Calculated properties

compound, case, functional, remark, Mo-H bond distance [Å], lower end of the Mo–Mo bond-length range [Å], d_max(Mo–Mo) [Å]
adsorbate-free Mo(110), "surface Mo atom (bonded to H and 10 Mo; level with the adsorbate-free surface's top heavy atom; one of 4 alike) beside reacted H2S (split into S (on Mo) and 2 × H (on Mo)), adsorbed at an areal density of 0.89/nm²", r2SCAN+rVV10, other products may be lower, 1.92, 2.64, 3.14